Simulation summary

r²SCAN predicts that the pair of off-center substitutional C atoms on Ni sites in nickel monosilicide (No. 62) (MnP prototype, supercell of 96 sites, d = 1.56 Å, d_site = 2.65 Å, no host neighbours in common, one C next to 3 Si, the other next to 3 Si and 1 Ni) has a C displacement from the ideal lattice site (smaller of 2 distinct values) of 0.71 Å and a distance of carbon from its nominal lattice position (greatest of 2 distinct values) of 1.66 Å.